Relaxed structures from a DFT study of TaH2Cp2 adsorbed on N-terminated ε-TaN(10-11)

They can include metastable forms and reference structures, such as a clean host or a free molecule. Learned potentials proposed many of the starting structures, and made any amorphous part.

A slab (C10H12N84Ta85), relaxed in rev-vdW-DF2 with the first 98 atoms held:
191
Lattice="14.9646 0 0 -5.2147 13.088 0 0 0 27.5" pbc="T T F"
N 11.251 1.442 6
N 1.955 3.312 6
N 7.623 5.182 6
N -1.673 7.051 6
N 3.996 8.921 6
N 9.664 10.791 6
N 0.368 12.661 6
Ta 7.607 0.112 6.553
Ta 13.276 1.981 6.553
Ta 3.98 3.851 6.553
Ta 9.648 5.721 6.553
Ta 0.352 7.59 6.553
Ta 6.02 9.46 6.553
Ta -3.276 11.33 6.553
N 3.023 0.073 6.961
Ta 1.599 1.541 6.961
N 8.692 1.943 6.961
Ta 7.267 3.411 6.961
N -0.604 3.812 6.961
Ta -2.029 5.281 6.961
N 5.064 5.682 6.961
Ta 3.64 7.15 6.961
N 10.732 7.552 6.961
Ta 9.308 9.02 6.961
N 1.436 9.422 6.961
Ta 0.012 10.89 6.961
N 7.105 11.291 6.961
Ta 5.68 12.76 6.961
Ta 4.886 1.101 7.369
Ta 10.555 2.971 7.369
Ta 1.259 4.841 7.369
Ta 6.927 6.711 7.369
Ta -2.369 8.58 7.369
Ta 3.3 10.45 7.369
Ta 8.968 12.32 7.369
N -0.182 1.239 7.922
N 5.487 3.109 7.922
N 11.155 4.979 7.922
N 1.859 6.848 7.922
N 7.527 8.718 7.922
N -1.769 10.588 7.922
N 3.9 12.457 7.922
N 6.716 0.673 8.447
N 12.385 2.542 8.447
N 3.089 4.412 8.447
N 8.757 6.282 8.447
N -0.539 8.151 8.447
N 5.129 10.021 8.447
N -4.167 11.891 8.447
Ta 8.741 1.212 9
Ta -0.555 3.081 9
Ta 5.113 4.951 9
Ta 10.782 6.821 9
Ta 1.486 8.69 9
Ta 7.154 10.56 9
Ta -2.142 12.43 9
Ta 12.029 0.772 9.408
N 4.157 1.173 9.408
Ta 2.733 2.641 9.408
N 9.826 3.043 9.408
Ta 8.401 4.511 9.408
N 0.529 4.912 9.408
Ta -0.895 6.381 9.408
N 6.198 6.782 9.408
Ta 4.773 8.251 9.408
N -3.098 8.652 9.408
Ta 10.442 10.12 9.408
N 2.57 10.521 9.408
Ta 1.146 11.99 9.408
N 8.239 12.391 9.408
Ta 0.352 0.332 9.816
Ta 6.02 2.201 9.816
Ta 11.689 4.071 9.816
Ta 2.393 5.941 9.816
Ta 8.061 7.811 9.816
Ta -1.235 9.68 9.816
Ta 4.433 11.55 9.816
N 10.248 0.469 10.369
N 0.952 2.339 10.369
N 6.62 4.209 10.369
N 12.289 6.078 10.369
N 2.993 7.948 10.369
N 8.661 9.818 10.369
N -0.635 11.688 10.369
N 7.85 1.772 10.894
N -1.446 3.642 10.894
N 4.223 5.512 10.894
N 9.891 7.382 10.894
N 0.595 9.251 10.894
N 6.263 11.121 10.894
N -3.033 12.991 10.894
Ta 4.206 0.442 11.447
Ta 9.875 2.312 11.447
Ta 0.579 4.181 11.447
Ta 6.247 6.051 11.447
Ta -3.049 7.921 11.447
Ta 2.619 9.79 11.447
Ta 8.288 11.66 11.447
Ta 13.183 1.866 11.845
N 10.961 4.136 11.85
N 1.663 6.016 11.841
Ta 0.246 7.478 11.849
Ta 7.52 0 11.85
N 14.601 0.401 11.862
N 5.283 2.266 11.874
Ta 3.869 3.738 11.861
Ta 9.539 5.604 11.858
N 7.341 7.867 11.863
Ta 5.929 9.341 11.851
N -1.954 9.739 11.853
Ta -3.363 11.215 11.856
N 3.715 11.61 11.854
Ta 1.491 1.452 12.279
Ta 7.149 3.29 12.296
Ta 12.823 5.168 12.262
Ta 3.524 7.049 12.259
Ta 9.196 8.908 12.268
Ta -0.098 10.775 12.261
Ta 5.583 12.641 12.261
N 11.398 1.571 12.784
N 2.061 3.457 12.777
N 7.751 5.298 12.82
N -1.538 7.183 12.792
N 4.141 9.055 12.792
N 9.811 10.925 12.797
N 0.515 12.8 12.797
N 8.996 2.851 13.319
N -0.333 4.706 13.329
N 5.337 6.571 13.324
N 11.008 8.435 13.337
N 1.72 10.318 13.33
N 7.401 12.174 13.334
N 3.295 0.963 13.411
Ta 5.328 1.573 13.93
Ta 11.058 3.465 13.921
Ta 1.737 5.35 13.897
Ta 7.43 7.193 13.944
Ta -1.876 9.076 13.932
Ta 3.803 10.943 13.931
Ta 9.474 12.837 13.936
Ta 8.664 1.038 14.247
N 0.733 1.571 14.298
Ta -0.749 2.915 14.266
Ta 4.917 4.81 14.272
N 12.105 5.285 14.324
Ta 10.6 6.627 14.266
N 2.795 7.18 14.304
Ta 1.299 8.522 14.269
N 8.476 9.025 14.324
Ta 6.978 10.377 14.271
N -0.79 10.865 14.325
Ta -2.301 12.209 14.266
N 4.891 12.738 14.321
N 6.423 3.364 14.412
Ta 11.963 0.738 14.583
Ta -0.978 6.354 14.596
Ta 4.704 8.208 14.595
Ta 10.373 10.088 14.591
Ta 1.083 11.939 14.573
Ta 2.64 2.607 14.689
Ta 8.342 4.414 14.696
N 3.14 4.517 15.083
N 6.861 0.723 15.192
N 12.47 2.566 15.165
N 8.861 6.295 15.153
N -0.454 8.172 15.164
N 5.228 10.038 15.159
N -4.06 11.914 15.151
H 8.654 2.551 15.66
C 4.409 2.19 16.14
H 5.166 4.377 16.349
H 4.922 1.209 16.382
Ta 6.918 2.348 16.485
H 7.607 4.122 16.503
C 3.025 1.976 16.803
C 5.029 3.402 16.886
H 2.719 0.93 16.97
H 9.425 0.762 17.393
C 8.541 1.204 17.849
H 1.867 12.602 17.815
C 3.022 2.867 17.967
C 4.127 3.65 18.026
C 7.309 0.541 18.094
H 9.21 3.294 18.321
C 8.433 2.535 18.36
C 6.429 1.461 18.71
H 2.199 2.892 18.683
H 4.274 4.473 18.728
C 7.125 2.696 18.878
H 5.391 1.284 18.983
H 6.708 3.603 19.307

A slab (C10H12N84Ta85), relaxed in rev-vdW-DF2 with the first 98 atoms held:
191
Lattice="14.9646 0 0 -5.2147 13.088 0 0 0 27.5" pbc="T T F"
N 11.251 1.442 6
N 1.955 3.312 6
N 7.623 5.182 6
N -1.673 7.051 6
N 3.996 8.921 6
N 9.664 10.791 6
N 0.368 12.661 6
Ta 7.607 0.112 6.553
Ta 13.276 1.981 6.553
Ta 3.98 3.851 6.553
Ta 9.648 5.721 6.553
Ta 0.352 7.59 6.553
Ta 6.02 9.46 6.553
Ta -3.276 11.33 6.553
N 3.023 0.073 6.961
Ta 1.599 1.541 6.961
N 8.692 1.943 6.961
Ta 7.267 3.411 6.961
N -0.604 3.812 6.961
Ta -2.029 5.281 6.961
N 5.064 5.682 6.961
Ta 3.64 7.15 6.961
N 10.732 7.552 6.961
Ta 9.308 9.02 6.961
N 1.436 9.422 6.961
Ta 0.012 10.89 6.961
N 7.105 11.291 6.961
Ta 5.68 12.76 6.961
Ta 4.886 1.101 7.369
Ta 10.555 2.971 7.369
Ta 1.259 4.841 7.369
Ta 6.927 6.711 7.369
Ta -2.369 8.58 7.369
Ta 3.3 10.45 7.369
Ta 8.968 12.32 7.369
N -0.182 1.239 7.922
N 5.487 3.109 7.922
N 11.155 4.979 7.922
N 1.859 6.848 7.922
N 7.527 8.718 7.922
N -1.769 10.588 7.922
N 3.9 12.457 7.922
N 6.716 0.673 8.447
N 12.385 2.542 8.447
N 3.089 4.412 8.447
N 8.757 6.282 8.447
N -0.539 8.151 8.447
N 5.129 10.021 8.447
N -4.167 11.891 8.447
Ta 8.741 1.212 9
Ta -0.555 3.081 9
Ta 5.113 4.951 9
Ta 10.782 6.821 9
Ta 1.486 8.69 9
Ta 7.154 10.56 9
Ta -2.142 12.43 9
Ta 12.029 0.772 9.408
N 4.157 1.173 9.408
Ta 2.733 2.641 9.408
N 9.826 3.043 9.408
Ta 8.401 4.511 9.408
N 0.529 4.912 9.408
Ta -0.895 6.381 9.408
N 6.198 6.782 9.408
Ta 4.773 8.251 9.408
N -3.098 8.652 9.408
Ta 10.442 10.12 9.408
N 2.57 10.521 9.408
Ta 1.146 11.99 9.408
N 8.239 12.391 9.408
Ta 0.352 0.332 9.816
Ta 6.02 2.201 9.816
Ta 11.689 4.071 9.816
Ta 2.393 5.941 9.816
Ta 8.061 7.811 9.816
Ta -1.235 9.68 9.816
Ta 4.433 11.55 9.816
N 10.248 0.469 10.369
N 0.952 2.339 10.369
N 6.62 4.209 10.369
N 12.289 6.078 10.369
N 2.993 7.948 10.369
N 8.661 9.818 10.369
N -0.635 11.688 10.369
N 7.85 1.772 10.894
N -1.446 3.642 10.894
N 4.223 5.512 10.894
N 9.891 7.382 10.894
N 0.595 9.251 10.894
N 6.263 11.121 10.894
N -3.033 12.991 10.894
Ta 4.206 0.442 11.447
Ta 9.875 2.312 11.447
Ta 0.579 4.181 11.447
Ta 6.247 6.051 11.447
Ta -3.049 7.921 11.447
Ta 2.619 9.79 11.447
Ta 8.288 11.66 11.447
Ta 13.183 1.866 11.845
N 10.961 4.136 11.85
N 1.663 6.016 11.841
Ta 0.246 7.478 11.849
Ta 7.52 0 11.85
N 14.601 0.401 11.862
N 5.283 2.266 11.874
Ta 3.869 3.738 11.861
Ta 9.539 5.604 11.858
N 7.341 7.867 11.863
Ta 5.929 9.341 11.851
N -1.954 9.739 11.853
Ta -3.362 11.215 11.856
N 3.715 11.61 11.854
Ta 1.491 1.452 12.278
Ta 7.149 3.29 12.296
Ta 12.823 5.168 12.262
Ta 3.524 7.049 12.259
Ta 9.196 8.908 12.268
Ta -0.098 10.775 12.262
Ta 5.583 12.64 12.261
N 11.398 1.571 12.783
N 2.061 3.457 12.777
N 7.751 5.298 12.82
N -1.538 7.183 12.793
N 4.141 9.055 12.792
N 9.811 10.925 12.797
N 0.516 12.8 12.797
N 8.996 2.851 13.319
N -0.333 4.706 13.329
N 5.337 6.571 13.324
N 11.008 8.435 13.337
N 1.72 10.318 13.33
N 7.401 12.174 13.334
N 3.295 0.963 13.41
Ta 5.328 1.573 13.93
Ta 11.058 3.465 13.921
Ta 1.737 5.35 13.897
Ta 7.43 7.193 13.943
Ta -1.876 9.076 13.932
Ta 3.803 10.943 13.931
Ta 9.474 12.837 13.936
Ta 8.664 1.038 14.247
N 0.733 1.571 14.298
Ta -0.749 2.915 14.266
Ta 4.917 4.81 14.272
N 12.105 5.285 14.324
Ta 10.6 6.628 14.267
N 2.795 7.179 14.304
Ta 1.299 8.522 14.269
N 8.476 9.025 14.324
Ta 6.978 10.377 14.271
N -0.79 10.865 14.325
Ta -2.301 12.209 14.266
N 4.89 12.738 14.32
N 6.423 3.365 14.413
Ta 11.963 0.738 14.583
Ta -0.978 6.354 14.596
Ta 4.704 8.208 14.595
Ta 10.373 10.088 14.591
Ta 1.084 11.938 14.573
Ta 2.64 2.605 14.689
Ta 8.342 4.415 14.696
N 3.14 4.516 15.083
N 6.862 0.723 15.193
N 12.47 2.565 15.165
N 8.861 6.295 15.153
N -0.454 8.172 15.164
N 5.228 10.038 15.159
N -4.06 11.914 15.151
H 8.653 2.55 15.661
C 4.409 2.187 16.139
H 4.923 1.205 16.38
H 5.158 4.374 16.353
Ta 6.917 2.348 16.487
H 7.608 4.12 16.504
C 3.026 1.966 16.799
C 5.026 3.398 16.889
H 2.721 0.918 16.962
H 9.505 0.905 17.42
H 2.024 12.591 17.761
C 8.585 1.279 17.863
C 3.02 2.852 17.967
C 4.122 3.638 18.029
C 7.392 0.535 18.067
C 8.383 2.59 18.397
H 9.112 3.396 18.394
C 6.442 1.386 18.679
H 2.196 2.872 18.683
H 4.264 4.46 18.733
H 5.413 1.137 18.928
C 7.056 2.659 18.888
H 6.578 3.526 19.332

A slab (C10H12N84Ta85), relaxed in rev-vdW-DF2 with the first 98 atoms held:
191
Lattice="14.9646 0 0 -5.2147 13.088 0 0 0 27.5" pbc="T T F"
N 11.251 1.442 6
N 1.955 3.312 6
N 7.623 5.182 6
N -1.673 7.051 6
N 3.996 8.921 6
N 9.664 10.791 6
N 0.368 12.661 6
Ta 7.607 0.112 6.553
Ta 13.276 1.981 6.553
Ta 3.98 3.851 6.553
Ta 9.648 5.721 6.553
Ta 0.352 7.59 6.553
Ta 6.02 9.46 6.553
Ta -3.276 11.33 6.553
N 3.023 0.073 6.961
Ta 1.599 1.541 6.961
N 8.692 1.943 6.961
Ta 7.267 3.411 6.961
N -0.604 3.812 6.961
Ta -2.029 5.281 6.961
N 5.064 5.682 6.961
Ta 3.64 7.15 6.961
N 10.732 7.552 6.961
Ta 9.308 9.02 6.961
N 1.436 9.422 6.961
Ta 0.012 10.89 6.961
N 7.105 11.291 6.961
Ta 5.68 12.76 6.961
Ta 4.886 1.101 7.369
Ta 10.555 2.971 7.369
Ta 1.259 4.841 7.369
Ta 6.927 6.711 7.369
Ta -2.369 8.58 7.369
Ta 3.3 10.45 7.369
Ta 8.968 12.32 7.369
N -0.182 1.239 7.922
N 5.487 3.109 7.922
N 11.155 4.979 7.922
N 1.859 6.848 7.922
N 7.527 8.718 7.922
N -1.769 10.588 7.922
N 3.9 12.457 7.922
N 6.716 0.673 8.447
N 12.385 2.542 8.447
N 3.089 4.412 8.447
N 8.757 6.282 8.447
N -0.539 8.151 8.447
N 5.129 10.021 8.447
N -4.167 11.891 8.447
Ta 8.741 1.212 9
Ta -0.555 3.081 9
Ta 5.113 4.951 9
Ta 10.782 6.821 9
Ta 1.486 8.69 9
Ta 7.154 10.56 9
Ta -2.142 12.43 9
Ta 12.029 0.772 9.408
N 4.157 1.173 9.408
Ta 2.733 2.641 9.408
N 9.826 3.043 9.408
Ta 8.401 4.511 9.408
N 0.529 4.912 9.408
Ta -0.895 6.381 9.408
N 6.198 6.782 9.408
Ta 4.773 8.251 9.408
N -3.098 8.652 9.408
Ta 10.442 10.12 9.408
N 2.57 10.521 9.408
Ta 1.146 11.99 9.408
N 8.239 12.391 9.408
Ta 0.352 0.332 9.816
Ta 6.02 2.201 9.816
Ta 11.689 4.071 9.816
Ta 2.393 5.941 9.816
Ta 8.061 7.811 9.816
Ta -1.235 9.68 9.816
Ta 4.433 11.55 9.816
N 10.248 0.469 10.369
N 0.952 2.339 10.369
N 6.62 4.209 10.369
N 12.289 6.078 10.369
N 2.993 7.948 10.369
N 8.661 9.818 10.369
N -0.635 11.688 10.369
N 7.85 1.772 10.894
N -1.446 3.642 10.894
N 4.223 5.512 10.894
N 9.891 7.382 10.894
N 0.595 9.251 10.894
N 6.263 11.121 10.894
N -3.033 12.991 10.894
Ta 4.206 0.442 11.447
Ta 9.875 2.312 11.447
Ta 0.579 4.181 11.447
Ta 6.247 6.051 11.447
Ta -3.049 7.921 11.447
Ta 2.619 9.79 11.447
Ta 8.288 11.66 11.447
N 1.661 6.024 11.827
Ta 0.24 7.482 11.842
N 7.332 7.877 11.847
N 14.594 0.392 11.856
Ta 13.178 1.865 11.852
N 5.288 2.278 11.866
Ta 3.873 3.748 11.864
N 10.969 4.133 11.859
Ta 9.556 5.604 11.851
Ta 5.909 9.342 11.861
N -1.959 9.742 11.86
Ta -3.372 11.213 11.855
N 3.713 11.61 11.864
Ta 2.301 13.083 11.855
Ta 1.494 1.431 12.265
Ta 7.153 3.305 12.27
Ta 12.822 5.167 12.267
Ta 3.535 7.049 12.259
Ta 9.197 8.909 12.264
Ta -0.105 10.788 12.267
Ta 5.57 12.641 12.271
N 11.396 1.572 12.797
N 2.089 3.452 12.806
N 7.773 5.312 12.781
N -1.541 7.179 12.803
N 4.122 9.047 12.806
N 9.804 10.917 12.792
N 0.512 12.803 12.796
N 8.975 2.826 13.336
N 5.36 6.556 13.334
N 11.01 8.435 13.335
N 1.714 10.328 13.321
N 7.382 12.163 13.347
N 3.311 0.963 13.359
N -0.326 4.7 13.356
Ta 5.387 1.626 13.943
Ta 11.056 3.465 13.93
Ta 1.74 5.355 13.872
Ta 7.439 7.206 13.911
Ta -1.877 9.069 13.939
Ta 3.807 10.919 13.946
Ta 9.454 12.814 13.926
N 2.74 7.181 14.219
Ta 1.297 8.547 14.242
Ta 8.57 1.028 14.277
N 0.757 1.516 14.295
Ta -0.707 2.892 14.282
N 6.458 3.438 14.338
N 12.097 5.29 14.323
Ta 10.601 6.646 14.279
N 8.473 9.032 14.322
Ta 6.945 10.354 14.276
N -0.818 10.902 14.328
Ta -2.32 12.247 14.272
N 4.852 12.752 14.33
Ta 4.968 4.851 14.429
Ta 11.96 0.741 14.598
Ta 8.324 4.47 14.587
Ta -1.001 6.344 14.6
Ta 10.369 10.086 14.595
Ta 1.076 11.962 14.594
Ta 2.604 2.585 14.651
Ta 4.702 8.092 14.682
N 6.812 0.7 15.161
N 12.497 2.567 15.162
N 3.104 4.486 15.19
N 8.839 6.303 15.166
N -0.434 8.181 15.159
N 5.211 9.983 15.168
N -4.082 11.911 15.154
H 0.914 5.897 15.531
C 4.581 6.467 16.437
H 2.114 2.722 16.549
H 6.614 5.447 16.594
Ta 1.722 4.575 16.746
H -1.566 4.764 16.663
C 5.533 5.352 16.729
H 5.062 7.455 16.752
C -0.695 4.723 17.327
C 3.342 6.136 17.306
H -0.471 2.504 17.582
C 4.942 4.415 17.561
H -0.226 6.874 17.791
C -0.163 3.509 17.86
H 5.421 3.493 17.895
H 2.939 6.979 17.877
C 3.647 4.854 17.984
C -0.047 5.817 17.98
C 0.794 3.856 18.851
C 0.866 5.278 18.915
H 3.359 4.598 19.005
H 1.371 3.155 19.448
H 1.517 5.859 19.562

A slab (C10H12N84Ta85), relaxed in rev-vdW-DF2 with the first 98 atoms held:
191
Lattice="14.9646 0 0 -5.2147 13.088 0 0 0 27.5" pbc="T T F"
N 11.251 1.442 6
N 1.955 3.312 6
N 7.623 5.182 6
N -1.673 7.051 6
N 3.996 8.921 6
N 9.664 10.791 6
N 0.368 12.661 6
Ta 7.607 0.112 6.553
Ta 13.276 1.981 6.553
Ta 3.98 3.851 6.553
Ta 9.648 5.721 6.553
Ta 0.352 7.59 6.553
Ta 6.02 9.46 6.553
Ta -3.276 11.33 6.553
N 3.023 0.073 6.961
Ta 1.599 1.541 6.961
N 8.692 1.943 6.961
Ta 7.267 3.411 6.961
N -0.604 3.812 6.961
Ta -2.029 5.281 6.961
N 5.064 5.682 6.961
Ta 3.64 7.15 6.961
N 10.732 7.552 6.961
Ta 9.308 9.02 6.961
N 1.436 9.422 6.961
Ta 0.012 10.89 6.961
N 7.105 11.291 6.961
Ta 5.68 12.76 6.961
Ta 4.886 1.101 7.369
Ta 10.555 2.971 7.369
Ta 1.259 4.841 7.369
Ta 6.927 6.711 7.369
Ta -2.369 8.58 7.369
Ta 3.3 10.45 7.369
Ta 8.968 12.32 7.369
N -0.182 1.239 7.922
N 5.487 3.109 7.922
N 11.155 4.979 7.922
N 1.859 6.848 7.922
N 7.527 8.718 7.922
N -1.769 10.588 7.922
N 3.9 12.457 7.922
N 6.716 0.673 8.447
N 12.385 2.542 8.447
N 3.089 4.412 8.447
N 8.757 6.282 8.447
N -0.539 8.151 8.447
N 5.129 10.021 8.447
N -4.167 11.891 8.447
Ta 8.741 1.212 9
Ta -0.555 3.081 9
Ta 5.113 4.951 9
Ta 10.782 6.821 9
Ta 1.486 8.69 9
Ta 7.154 10.56 9
Ta -2.142 12.43 9
Ta 12.029 0.772 9.408
N 4.157 1.173 9.408
Ta 2.733 2.641 9.408
N 9.826 3.043 9.408
Ta 8.401 4.511 9.408
N 0.529 4.912 9.408
Ta -0.895 6.381 9.408
N 6.198 6.782 9.408
Ta 4.773 8.251 9.408
N -3.098 8.652 9.408
Ta 10.442 10.12 9.408
N 2.57 10.521 9.408
Ta 1.146 11.99 9.408
N 8.239 12.391 9.408
Ta 0.352 0.332 9.816
Ta 6.02 2.201 9.816
Ta 11.689 4.071 9.816
Ta 2.393 5.941 9.816
Ta 8.061 7.811 9.816
Ta -1.235 9.68 9.816
Ta 4.433 11.55 9.816
N 10.248 0.469 10.369
N 0.952 2.339 10.369
N 6.62 4.209 10.369
N 12.289 6.078 10.369
N 2.993 7.948 10.369
N 8.661 9.818 10.369
N -0.635 11.688 10.369
N 7.85 1.772 10.894
N -1.446 3.642 10.894
N 4.223 5.512 10.894
N 9.891 7.382 10.894
N 0.595 9.251 10.894
N 6.263 11.121 10.894
N -3.033 12.991 10.894
Ta 4.206 0.442 11.447
Ta 9.875 2.312 11.447
Ta 0.579 4.181 11.447
Ta 6.247 6.051 11.447
Ta -3.049 7.921 11.447
Ta 2.619 9.79 11.447
Ta 8.288 11.66 11.447
N 5.303 2.266 11.844
Ta 3.884 3.734 11.839
Ta 5.915 9.343 11.841
Ta 2.298 13.085 11.842
N 14.578 0.408 11.871
Ta 13.162 1.876 11.867
N 10.967 4.14 11.852
Ta 9.552 5.609 11.854
N 1.663 6.003 11.859
Ta 0.249 7.473 11.853
N 7.337 7.877 11.854
N -1.96 9.744 11.867
Ta -3.364 11.226 11.861
N 3.716 11.618 11.857
Ta 1.487 1.423 12.27
Ta 7.165 3.3 12.26
Ta 12.825 5.172 12.269
Ta 3.518 7.032 12.259
Ta 9.202 8.915 12.273
Ta -0.094 10.773 12.264
Ta 5.569 12.657 12.28
N 11.365 1.582 12.792
N 2.09 3.443 12.78
N 7.764 5.313 12.79
N -1.539 7.186 12.803
N 4.13 9.039 12.778
N 9.809 10.949 12.814
N 0.518 12.79 12.783
N 3.344 0.991 13.303
N 8.978 2.837 13.335
N -0.329 4.679 13.343
N 5.34 6.564 13.328
N 1.72 10.304 13.329
N 11.013 8.474 13.373
N 7.371 12.151 13.411
Ta 5.407 1.601 13.912
Ta 11.072 3.457 13.922
Ta 1.756 5.332 13.937
Ta 7.41 7.205 13.926
Ta 3.784 10.95 13.927
Ta 9.406 12.787 13.905
Ta -1.889 9.094 13.952
Ta 8.547 1.04 14.263
N 0.768 1.501 14.303
N 6.457 3.412 14.324
Ta 4.947 4.754 14.251
N 12.098 5.297 14.32
Ta 10.598 6.646 14.268
N 2.788 7.158 14.314
Ta 1.288 8.511 14.27
N 8.483 8.988 14.322
N -0.8 10.893 14.333
Ta -2.245 12.309 14.258
N 4.809 12.775 14.29
Ta -0.699 2.937 14.398
Ta 6.968 10.328 14.37
Ta 2.724 2.571 14.61
Ta 8.326 4.482 14.593
Ta -0.963 6.337 14.598
Ta 4.663 8.195 14.584
Ta 10.308 10.122 14.628
Ta 1.066 11.957 14.589
Ta 11.935 0.7 14.669
N 3.216 4.445 15.136
N 6.805 0.69 15.17
N 12.469 2.577 15.155
N 8.844 6.307 15.158
N -0.461 8.172 15.164
N 5.105 9.995 15.153
N -4.005 12.07 15.189
C 8.596 11.287 16.082
C 8.41 12.808 16.128
Ta 1.144 0.804 16.321
H -0.091 2.257 16.365
H 2.138 2.334 16.364
H 9.537 10.896 16.565
C 7.378 10.719 16.682
C 7.007 13.025 16.74
H 14.242 0.276 16.88
H 7.266 9.662 16.934
C 6.503 11.729 17.058
H 12.047 0.791 17.405
H 5.525 11.557 17.51
H 3.953 0.492 17.632
H -2.804 11.356 17.695
C 2.913 0.437 17.937
C -3.105 12.353 18.009
C 2.118 1.531 18.414
H 2.45 2.56 18.516
C -4.381 12.715 18.493
H 9.742 12.041 18.642
C 0.824 1.038 18.721
H -0.007 1.62 19.109
